Simulation summary

At the ωB97M-V//PBE0-D3(BJ) level, the gas-phase reaction BiEt3 + H2O → BiEt2(OH) + C2H6 (remark: not checked against measurements; the barrier from the reactants' complex may be much higher) shows a H_TS − ΣH(separated reactants) at 298 K, one step of 159.8 kJ/mol, a single-step Gibbs energy of the transition state relative to separated reactants at 298 K and 1 bar of 201 kJ/mol, a single-step Gibbs energy of the transition state relative to separated reactants at 500 K and 1 bar of 230 kJ/mol and a single-step Gibbs energy of the transition state relative to separated reactants at 700 K and 1 bar of 258 kJ/mol. According to r2SCAN-D4//ωB97X-D3(BJ), the gas-phase ligand exchange HfF4 + Si2H6 → HfHF3 + SiH3SiH2F (remark: not checked against measurements; the saddle lies below the separated products) has a Δ‡H at 298 K (singlet PES, referenced to separated reactants) of 85.2 kJ/mol. According to r2SCAN-D4//ωB97X-D3(BJ), the gas-phase protolysis MoO2Cl2 + CH3OH → MoO2(CH3O)Cl + HCl (remark: the same calculation in ωB97M-V missed its lab check on activation energies) has a Δ‡H at 298 K (singlet PES, referenced to separated reactants) of 15.1 kJ/mol. According to PW6B95-D3(BJ)//ωB97X-D3(BJ), the reaction of Zn(C2H5)2 with N2H4 to form Zn(NH2NH)(C2H5) and C2H6 in the gas phase (remark: the same calculation in ωB97M-V missed its lab check on activation energies) has a Δ‡H at 298 K (singlet PES, referenced to separated reactants) of 97.2 kJ/mol. According to CCSD(T)//ωB97X-D3(BJ), the ligand-exchange pathway from IrCl3 + Si2H6 to IrHCl2 + SiH3SiH2Cl in the gas phase (remark: not checked against measurements; strong spin-orbit coupling is left out; its basis overbinds saddles with such heavy atoms, so the barrier is probably too low) has a ΔH‡(298 K) relative to separated reactants on the triplet surface of -98.7 kJ/mol. According to CCSD(T)//ωB97X-D3(BJ), the reaction of TiI4 with CH3OH to form Ti(CH3O)I3 and HI in the gas phase (remark: the same calculation in ωB97M-V missed its lab check on activation energies; its basis overbinds saddles with such heavy atoms, so the barrier is probably too low) has a Δ‡H at 298 K (singlet PES, referenced to separated reactants) of 26.3 kJ/mol. According to r2SCAN-D4//ωB97X-D3(BJ), the gas-phase insertion NbH3Cp2 + SiH2 → NbH2(SiH3)Cp2 (remark: the same calculation in ωB97M-V missed its lab check on activation energies) has a Δ‡H at 298 K (singlet PES, referenced to separated reactants) of -123.7 kJ/mol. According to rev-vdW-DF2//PBE0-D3(BJ), the gas-phase reaction cyclo[C(CH3)CH2CH2CH2CH2CH] → cyclo[C(CH3)CHCH2CH2CHCH] + H2 (remark: the same calculation in ωB97M-V missed its lab check on main-group barriers) has a ΔH‡(298 K), single step of 220.0 kJ/mol. At the r2SCAN-D4//PBE0-D3(BJ) level, the gas-phase reaction Hf(OEt)4 → Hf(OH)(OEt)3 + C2H4 (remark: not checked against measurements) shows a one-step activation enthalpy at 298 K of 256.5 kJ/mol. According to r2SCAN+rVV10//PBE0-D3(BJ), the gas-phase reaction Al(C2H5)2Cl → AlH(C2H5)Cl + C2H4 (remark: the same calculation in ωB97M-V missed its lab check on main-group barriers; the saddle lies below the separated products) has a ΔH‡(298 K), single step of 119.8 kJ/mol. At the CCSD(T)//PBE0-D3(BJ) level, the gas-phase reaction Ti(NHtBu)(NMe2)3 → Ti(NH2)(NMe2)3 + Me2C=CH2 (remark: not checked against measurements) shows a one-step activation enthalpy at 298 K of 284.9 kJ/mol. According to ωB97M-V//ωB97X-D3(BJ), the gas-phase reaction SiCl3(CH2CH2CH3) + cyclo[OSiH2OSiH2] → SiCl2(CH2CH2CH3)(OSiH2OSiH2Cl) (second reactant: a molecular model of a siloxane ring of two Si; surface modeled: silica) (remark: not checked against measurements) has a Δ‡H at 298 K (singlet PES, referenced to separated reactants) of 27.0 kJ/mol. According to PW6B95-D3(BJ)//ωB97X-D3(BJ), the ligand-exchange pathway from WOCl4 + Al(C2H5)3 to WO(C2H5)Cl3 + Al(C2H5)2Cl in the gas phase (remark: not checked against measurements) has a Δ‡H at 298 K (singlet PES, referenced to separated reactants) of -31.1 kJ/mol. At the PBE0-D3(BJ) level, the gas-phase reaction Ir(thd)(CO)2 + H2 → IrH(CO)2 + Hthd (thd: 2,2,6,6-tetramethyl-3,5-heptanedionato) (remark: not checked against measurements; the saddle lies below the separated products; oxidative addition wasn't searched) shows a H_TS − ΣH(separated reactants) at 298 K, one step of 124.9 kJ/mol and an Eyring activation entropy of one step at 298 K and 1 bar, with separated reactants as reference of -99 J/(mol K). At the PBE0-D3(BJ)//ωB97X-D3(BJ) level, the gas-phase reaction Al(CH3CH(CH3)O)(CH3)2 + Si(O)(OSiH3)3 → Al(CH3CH(CH2)O)(CH3)2 + Si(OH)(OSiH3)3 (second reactant: a molecular model of a non-bridging oxygen, which is an Si-O radical; surface modeled: silica) (remark: not checked against measurements; the saddle lies below the separated products) shows a ΔH‡(298 K) relative to separated reactants on the doublet surface of -139.9 kJ/mol. At the PBE0-D3(BJ) level, the gas-phase reaction TeH(OEt) → TeH(OH) + C2H4 (remark: not checked against measurements) shows a one-step activation enthalpy at 298 K of 231.0 kJ/mol and an entropy change from reactants to transition state at 298 K and 1 bar, one step of 4 J/(mol K). According to ωB97M-V//PBE0-D3(BJ), the gas-phase reaction Ta(N(CH3)2)5 → Ta(CH3NCH2)(N(CH3)2)3 + HN(CH3)2 (remark: this method missed its lab check on main-group barriers) has a ΔH‡(298 K), single step of 143.6 kJ/mol. According to r2SCAN-D4//PBE0-D3(BJ), the gas-phase reaction WOCl4 + NH3 → WOCl3(NH2) + HCl (remark: not checked against measurements; the barrier from the reactants' complex may be much higher) has a H_TS − ΣH(separated reactants) at 298 K, one step of 51.1 kJ/mol. At the CCSD(T)//ωB97X-D3(BJ) level, gas-phase H2O activation by RhCl(PF3) through oxidative addition to yield RhH(OH)Cl(PF3) (remark: the same calculation in ωB97M-V missed its lab check on activation energies; its basis overbinds saddles with such heavy atoms, so the barrier is probably too low) shows a ΔH‡(298 K) relative to separated reactants on the triplet surface of 127.4 kJ/mol. At the PBE0-D3(BJ)//ωB97X-D3(BJ) level, the gas-phase reaction Hf(MeCp)2(CH3)2 + Si(NH2)4 → Hf(NHSi(NH2)3)(MeCp)(CH3)2 + MeCpH (second reactant: a molecular model of an amino group; surface modeled: silicon nitride; MeCpH: 1-methylcyclopentadiene) (remark: not checked against measurements; another of the model's groups binds in the highest saddle, which may lie too low) shows a Δ‡H at 298 K (singlet PES, referenced to separated reactants) of 79.0 kJ/mol. According to r2SCAN-D4//ωB97X-D3(BJ), the ligand-exchange pathway from RuF5 + SiH2Cl2 to RuHF4 + SiHCl2F in the gas phase (remark: not checked against measurements) has a 298 K activation enthalpy along the spin-quartet route from the free reactants of -57.9 kJ/mol. According to PW6B95-D3(BJ)//ωB97X-D3(BJ), the gas-phase reaction MoCl5 + SiH(OSiH3)3 → MoHCl4 + SiCl(OSiH3)3 (second reactant: a molecular model of a hydride; surface modeled: silica) (remark: not checked against measurements) has a ΔH‡(298 K) relative to separated reactants on the doublet surface of 18.2 kJ/mol. At the PBE0-D3(BJ)//ωB97X-D3(BJ) level, the gas-phase reaction MoOCl4 + C6H5OH → Mo(OC6H5)(OH)Cl4 (second reactant: a molecular model of a phenolic hydroxyl; surface modeled: an oxidised carbon mask, or a resist) (remark: not checked against measurements) shows a Δ‡H at 298 K (singlet PES, referenced to separated reactants) of 88.7 kJ/mol. According to PBE0-D3(BJ)//ωB97X-D3(BJ), the gas-phase ligand exchange Mo(CH2CHCH2)Cp(CO)2 + SiH2Cl2 → MoCpCl(CO)2 + SiH2ClCH2CHCH2 (remark: not checked against measurements; part of the path wasn't followed, so the barrier may be higher) has a Δ‡H at 298 K (singlet PES, referenced to separated reactants) of 141.5 kJ/mol.